{"formula": "bare GaAs(110)", "case": "reaction CCl4(g) → CCl3* + Cl* (dissociative adsorption; CCl3 goes to the As atom and Cl to the Ga atom) at two bonded surface atoms (bare Ga and bare As), surface supercell of 1.35 nm²", "xc": "HSE06-D3(BJ)//r²SCAN+rVV10", "remark": "not checked against measurements", "adsorption energy of the reactant before it reacts (negative values mean binding) [eV]": -0.57, "product energy referenced to the separated reactants [eV]": -2.30}
{"formula": "OH-terminated m-HfO₂(1̄11) (terminal OH: 2.3 nm⁻², bridging OH: 2.3 nm⁻²)", "case": "Fe atom (in C4FeO4; bonded to 4 C, and to O of the surface) of the adsorbed product of the step Fe(CO)5 → Fe(CO)4* + CO, adsorbed at an areal density of 0.76/nm²", "xc": "r²SCAN ΔSCF on r²SCAN+rVV10 geometries", "remark": "its lab check passed, but had no case like this; its calibration, in a metal, may not carry over; the product may have lower forms; less sure, as electrons probably drifted into a level that the hole pulls down; less sure for a transition metal in a compound", "Fe 2p3/2 binding energy (referenced to the vacuum level of the adsorbate-free surface, calibrated to one measured line) [eV]": 714.59}
{"formula": "NH₂N_ads on rhodium (100)", "xc": "rev-vdW-DF2", "Bader net charge Q_ads [e]": -0.41, "adsorption-induced work function shift Δφ for a surface area of 1.16 nm² per adsorbate [eV]": -0.53, "highest harmonic vibrational frequency of the adsorbate [cm⁻¹]": 3446}
{"formula": "dissociation of SiBr₃CH₃* into SiBr₂CH₃* and Br* on Si-terminated hexagonal MoSi₂(101̄1)", "xc": "harmonic transition-state theory on RPBE//rev-vdW-DF2", "remark": "the surface itself rearranges", "base-10 logarithm of the per-site reverse rate constant in s⁻¹ at 300 °C and unit coverages": -1.1, "log₁₀ of the surface reaction probability per collision from the gas phase at 300 °C": -16.5}
{"formula": "reaction Hf(CH3)2Cp2* + H* → Hf(CH3)2(Cp)* + CpH* on Si-terminated HfSi(210) (axes b < c < a)", "xc": "r²SCAN+rVV10//rev-vdW-DF2", "remark": "this method puts whole depositions too far uphill", "surface reaction energy ΔE, each adsorbate in its own cell [eV]": -0.51}
{"formula": "amorphous indium-gallium oxide (3:1 In:Ga)", "case": "O atom (of a hydroxyl; neighbours Ga at 1.95 Å (which has 3 O), In at 2.16 Å (5 O); H at 1.015 Å; 1.02 Å from the defect) at interstitial H (charge -1; as a hydroxyl; nearest metals Ga at 2.3 Å, In at 2.4 Å, Ga at 2.6 Å, In at 2.6 Å and In at 3.4 Å)", "xc": "r²SCAN", "remark": "not checked against measurements; a learned potential made the glass; it may ionize in a larger cell; metals trap two of the electrons, and in HSE06 such forms are almost never as stable as charge +1; without the cell's charged background, about 0.2 eV higher per unit of positive charge; with the core hole its sign may differ", "ΔE_B(O 1s, initial state) with respect to the pristine-film O average [eV]": -0.07, "initial-state contribution to the O 1s binding energy shift, referenced to the same atom with no defect present [eV]": 0.45}
{"formula": "gaseous LuO", "case": "name: lutetium monoxide", "xc": "binary-encounter-Bethe (BEB) theory on G0W0 levels//ωB97X-D3(BJ)", "remark": "not checked against measurements", "8 eV total electron ionisation (EI) cross-section [Å²]": 0.220, "10 eV total electron ionisation (EI) cross-section [Å²]": 0.743, "12 eV total electron ionisation (EI) cross-section [Å²]": 1.59, "15 eV total electron ionisation (EI) cross-section [Å²]": 2.66, "20 eV total electron ionisation (EI) cross-section [Å²]": 4.04, "30 eV total electron ionisation (EI) cross-section [Å²]": 5.63}
{"formula": "slab model of the orthorhombic Pca21 Hf₀.₅Zr₀.₅O₂ (011) surface (free-standing, 8 cation layers)", "case": "polar axis: c, ordering: alternate Hf and Zr planes, adsorbate loading per face: 3 HCl per 37 Å²", "xc": "one-shot HSE06 on r²SCAN+rVV10 orbitals and geometries", "remark": "not checked against measurements; it may have no barrier to the lower form; some molecules are loosely bound and turn easily; sensitive to the arrangement of H; only metastable; the k-mesh can miss a band edge", "electron affinity from the bulk CBM at the negative polar surface [eV]": 3.41}
{"formula": "slab model of the orthorhombic Pca21 ZrO₂ (111) surface (free-standing, 6 cation layers)", "case": "polar axis c, 1 OH⁻ on the positive face and 1 H⁺ on the negative face, with 2 Al for Zr and 1 O vacancy per 46 Å² cell, dopants in the outermost cation layer at the negative face", "xc": "r²SCAN+rVV10", "remark": "not checked against measurements; includes a lasting rearrangement of the host", "energy of solution with corundum consumed and monoclinic ZrO₂ released [eV per Al]": 0.716}
{"formula": "Nb(110) + 0.8 F nm⁻² (terrace)", "case": "etch step *NbF4 + *F → NbF5(g) (the Nb is an adatom, and takes F from the terrace), cell area 1.23 nm²", "xc": "RPBE//r²SCAN+rVV10", "remark": "not checked against measurements; a higher saddle may lie on the way; the product is barely a minimum", "energy barrier of the back reaction from the adsorbed products [eV]": -0.02}
{"formula": "bare Mo(110)", "case": "N atom (in C8H24N4Ta; bonded to 2 C and Ta, and to Mo of the surface; N-C 1.46 to 1.47 Å, N-Ta 2.15 Å, N-surface Mo 2.27 Å) of reacted Ta(NMe2)5 (split into C8H24N4Ta (on Mo) and C2H6N (on Mo)), coverage 0.89 per nm²", "xc": "RPBE ΔSCF on r²SCAN+rVV10 geometries", "remark": "not checked against measurements; other products may be lower", "core-level N 1s binding-energy shift (relative to N bonded to 2 C and Ta in gaseous Ta(NMe2)5, a mean over 5 such atoms, after adding the adsorbate-free surface's work function) [eV]": 0.59}
{"formula": "Si-H bond oxidation of Si(OH)₃-H by H₂O₂/HCl in water", "case": "multi-step oxidation pathway, 3 extra explicit waters, 1 mol L⁻¹ pre-associated etchant", "xc": "r²SCAN-D4/SMD//B3LYP-D4", "remark": "this method missed its lab check", "ΔG of the reactant complex vs. separated reactants (25 °C) [kJ mol⁻¹]": 10.5, "ΔG‡(TS1) relative to separated reactants (Si–O formation + 2 H transfers, 25 °C) [kJ mol⁻¹]": 56.4, "ΔG of the adduct intermediate with respect to the separate reactants at 25 °C [kJ mol⁻¹]": 42.1, "relative free energy of the second TS (reference: separated reactants), H–O bond forming as the Si–H and O–O bonds break, with 2 H transfers, 25 °C [kJ mol⁻¹]": 63.8, "ΔG of the product complex vs. separated reactants (25 °C) [kJ mol⁻¹]": -448.4}
{"formula": "gas-phase H₂O activation by MoBr₄ through oxidative addition to yield MoH(OH)Br₄", "xc": "CCSD(T)//ωB97X-D3(BJ)", "remark": "the same calculation in ωB97M-V missed its lab check on transition metals' reaction enthalpies; a species has a lower, rearranged form; the path may end in a higher isomer of the product", "H(products) − H(reactants) at 298 K [kJ mol⁻¹]": 101.0}
{"formula": "bare (010) surface of NiSi (space group Pnma, b < a and b < c)", "case": "Al atom (bonded to O and 2 C, and to 2 Ni of the surface) of intact adsorbed AlMe2(OiPr), adsorbed at an areal density of 0.44/nm²", "xc": "r²SCAN on r²SCAN+rVV10 geometries", "remark": "the thin slab distorts; the surface is metastable, as it has a lower form; at best metastable, as a reacted form is lower", "Q_Bader of Al (ground state) [e]": 2.24, "QTAIM charge of Al in the presence of the core hole, including the hole's charge [e]": 1.85, "Bader electrons gained by the adsorbate upon core-hole creation (overestimates the charge transfer)": 1.04}
{"formula": "reaction SiH₃Cl* → SiH₃* + Cl* on Ru/Si-terminated CsCl-type RuSi(110) precovered with 12.3 F per nm²", "case": "A = 0.97 nm²", "xc": "harmonic transition-state theory on optB88-vdW//rev-vdW-DF2", "remark": "the same calculation in rev-vdW-DF2 missed its lab check on clean surfaces' barriers; the surface itself rearranges; the layer rearranges into a lower form than its reference; the layer has a lower arrangement that the search missed; the barrier may be far too high, as the path may not begin at the reactant's lowest pose; counts from the reactant's rearranged layer; the top may be too high, as its layer is in a higher form than the reactant's; may include a further rebuilding of the surface; only an estimate, as no saddle converged", "base-10 logarithm of the per-site reverse rate constant in s⁻¹ at 300 °C and unit coverages": 4.5}
{"formula": "gaseous BMe2(SMe)", "case": "name: (methanethiolato)dimethylborane", "xc": "binary-encounter-Bethe (BEB) theory on Hartree-Fock orbitals with an ωB97M-V threshold", "remark": "this method missed its lab check", "peak electron-impact total ionization cross section (TICS) [Å²]": 14.2}
{"formula": "C", "sg": "Fd-3m", "case": "interstitial B, net spin 1 μB at charge 0 and 0 μB at charge -1", "xc": "HISS", "remark": "the same atoms are lower as another defect; may be a broken-symmetry spin state; it has rearranged away from the named sites; such values missed their lab check", "lattice relaxation energy in charge state 0, starting from the relaxed structure of charge state -1 [eV]": 0.41, "Huang–Rhys factor on the q = 0 potential energy surface, starting from the q = -1 structure": 8.0, "effective mode energy in charge state 0, one-dimensional 0/-1 configuration coordinate [meV]": 51, "lattice relaxation energy in charge state -1, starting from the relaxed structure of charge state 0 [eV]": 0.55, "Huang–Rhys factor on the q = -1 potential energy surface, starting from the q = 0 structure": 7.9, "effective mode energy in charge state -1, one-dimensional 0/-1 configuration coordinate [meV]": 70}
{"formula": "YAG (Y₃Al₅O₁₂)", "case": "Nb substitutional on Al, Wyckoff 16a site, 6-fold coordinated by O, mean neighbour distance 1.92 Å", "xc": "DD-RSH-CAM", "q_max (stable charge states) [e]": 2}
{"formula": "metathesis reaction ScBr₃ + GeH₄ → ScHBr₂ + GeH₃Br in the gas phase", "xc": "collision-limit rate theory on r²SCAN-D4//ωB97X-D3(BJ)", "remark": "not checked against measurements; no saddle was found, and the real rate may be far lower", "upper-bound log₁₀[k_∞(100 °C)/(cm³ molec⁻¹ s⁻¹)]": -30.0, "upper-bound log₁₀[k_∞(200 °C)/(cm³ molec⁻¹ s⁻¹)]": -25.2, "upper-bound log₁₀[k_∞(300 °C)/(cm³ molec⁻¹ s⁻¹)]": -22.1, "upper-bound log₁₀[k_∞(400 °C)/(cm³ molec⁻¹ s⁻¹)]": -19.8}
{"formula": "the reaction Ni(tmeda)(C2H4)Cl* → Ni(tmeda)Cl* + C2H4* on Ni(111)", "case": "tmeda: tetramethylethylenediamine", "xc": "optB88-vdW//rev-vdW-DF2", "remark": "this method puts whole depositions too far uphill", "surface reaction energy ΔE, each adsorbate in its own cell [eV]": -0.71}
{"formula": "Ga substituting for Ti at the head-to-tail 90° (101) domain wall in tetragonal PbTiO₃", "case": "-1 charge state, defect on the (0.5, 0.5, 0.5) site of the nonpolar parent phase's unit cell, one defect for every 89 Å² of wall", "xc": "r²SCAN on r²SCAN+rVV10 geometries", "remark": "not checked against measurements; a lower bound", "pristine-wall migration barrier for the same area of wall [eV]": 0.047}
{"formula": "cubic Y₂O₃", "sg": "Ia3̄, No. 206", "case": "Fe substitutional on Y, Wyckoff 8a site, 6-fold coordinated by O, mean neighbour distance 2.28 Å", "xc": "DD-RSH-CAM", "shortest Fe–O bond length, q = -1 [Å]": 2.25, "displacement of Fe from the lattice site in charge state -1 [Å]": 0.04, "shortest Fe–O bond length, q = -2 [Å]": 1.99, "displacement of Fe from the lattice site in charge state -2 [Å]": 0.90}
{"formula": "lone Ir adatom on biaxially stretched single-layer MoS₂ (1.5% tensile strain)", "xc": "GGA-PBEsol", "remark": "the same calculation in r2SCAN+rVV10 missed its lab check on barriers", "activation energy for adatom hopping along the easiest direction [eV]": 0.993}
{"formula": "HfSiO₄ (amorphous)", "case": "reaction Si-O + CH3OH → Si-OCH3 + H-O of one molecule with one Si-O bond, molecule still unreacted next to one typical bond of 1.63 Å, first shell of 4 O around the attacked Si and 1 Si + 1 Hf around the departing O, whose bond angle is 137°", "xc": "r²SCAN+rVV10", "remark": "a learned potential made the glass; other bonds change too", "Si–O distance (attacked atom to leaving atom) [Å]": 1.64, "r(Si_attacked–O_molecule) [Å]": 3.41, "O–H distance (O from the molecule, H the transferred atom) [Å]": 1.03, "separation between the departing oxygen and the hydrogen being transferred [Å]": 1.45}
{"formula": "dissociation of adsorbed RuCl₄ into adsorbed RuCl₃ and Cl on Cl-precovered Ru(0001) (5.9 Cl atoms per nm²)", "case": "A = 1.02 nm²", "xc": "r²SCAN+rVV10//rev-vdW-DF2", "remark": "the same calculation in rev-vdW-DF2 missed its lab check on clean surfaces' barriers; the barrier may be too high, as the path starts above the reactants' lowest state; only an estimate, as no saddle converged; may be bound too weakly, as this method favours another spin", "transition-state energy relative to that on the clean surface, both referenced to the gas phase [eV]": 3.89}
{"formula": "AlN", "case": "Sc substitutional on Al next to a H interstitial defect, net spin moment: 0 μB for charge +1, 1 μB for charge 0, metastable defect configuration for charge +1", "xc": "HSE", "remark": "one charge is never the lowest (negative U); such energies were too low in their lab check", "vertical emission energy for radiative capture of an electron by the defect in charge state +1 [eV]": 0.32, "vertical photoionisation energy for electron release from charge state 0 [eV]": 5.31, "photon energy of vertical emission on hole capture at charge 0, if radiative [eV]": 0.29, "vertical photoionization energy for hole emission from charge state +1 [eV]": 5.27}
{"formula": "W-site Re in amorphous WSi₂", "case": "site-averaged", "xc": "r²SCAN", "remark": "a learned potential made the glass", "Bader charge on the Re atom [e]": -0.66, "atoms-in-molecules (AIM) volume of Re [Å3]": 17.7, "on-site magnetic moment of Re [μB]": 0, "distance from Re to its nearest neighbor [Å]": 2.44}
{"formula": "O at interstitial positions of the Σ5 (310)[001] symmetric tilt grain boundary in fcc Cu", "case": "coverage of 1 O per 0.20 nm² of grain boundary, loaded in tension perpendicular to the boundary at 0 K without Poisson contraction, 40-site bicrystal supercell with a smallest lateral dimension of 3.6 Å and boundaries separated by 12 Å, strain referenced to the pristine bicrystal's length", "xc": "r²SCAN", "remark": "not fully relaxed", "centre-to-nearest-nucleus radius of the biggest void at 24% elongation [Å]": 3.0, "largest lateral relative displacement of neighbouring atom pairs at 24% strain [Å]": 1.5}
{"formula": "interstitial H in amorphous In-Al-Zn-O with an In:Al:Zn atomic ratio of 3:1:2", "case": "sample-averaged value", "xc": "DD-PBE0 + transition-state theory with r²SCAN prefactors", "remark": "a learned potential made the glass; the activation energy is too high, to judge by measurements on In-Ga-Zn oxides", "log10 of the effective defect diffusivity in cm²/s at 100 °C, Fermi level at the conduction band minimum, including trapping at charge -1": -18.6, "log10 of the effective defect diffusivity in cm²/s at 200 °C, Fermi level at the conduction band minimum, including trapping at charge -1": -15.0, "log10 of the effective defect diffusivity in cm²/s at 300 °C, Fermi level at the conduction band minimum, including trapping at charge -1": -12.6, "log10 of the effective defect diffusivity in cm²/s at 400 °C, Fermi level at the conduction band minimum, including trapping at charge -1": -11.0}
{"formula": "near-interface oxygen vacancy in a-HfO₂/a-In₂O₃", "case": "with the Fermi level at the a-In₂O₃ VBM and O₂ molecules as reference state, 5.4 Å into a-HfO₂ from interface 1, 2 hafnium neighbors", "xc": "r²SCAN", "remark": "one site in one model; a nearby site is lower; a lower state of another sort isn't counted; not converged with the cell's size; a lower structure may be missing; not checked against measurements", "E_form(q = +2) [eV]": 1.06}
{"formula": "BN", "sg": "F-43m", "case": "interstitial Mg, neutral, 1e20 defects/cm³", "xc": "r²SCAN + T-matrix and Boltzmann transport", "remark": "this method missed its lab check", "lattice thermal conductivity at room temperature with defect scattering from force-constant changes only (defect mass neglected) [W/mK]": 260}
{"formula": "amorphous InGaZnO4 of low density (5.53 g/cm³)", "case": "O atom (bonded to 2 Ga and 1 Zn; 2.88 Å from the defect) at an O vacancy with one H 2.5 Å away (charge -1; as H on metal; the missing O was bonded to 4 In; the metals nearest to the vacant site are In at 1.9 Å, In at 2.0 Å, In at 2.5 Å, In at 2.7 Å and Ga at 3.6 Å)", "xc": "r²SCAN", "remark": "such values missed their lab check; a learned potential made the glass; metals trap two of the electrons, and in HSE06 such forms are almost never as stable as charge +1; includes a lasting rearrangement of the glass", "¹⁷O quadrupolar coupling constant C_Q [MHz]": 5.87, "quadrupolar asymmetry parameter η_Q": 0.35}